{"formula": "OsAl", "sg": "Pm-3m", "case": "titanium diffusion via vacancies, from substitutional Ti on the Os sublattice plus an Os vacancy, the most stable pair having Ti on an Al site", "xc": "RPBE on r2SCAN geometries", "remark": "the same calculation in r2SCAN missed its lab check; an upper bound", "E_a for diffusion at constant c_v [eV]": 2.55}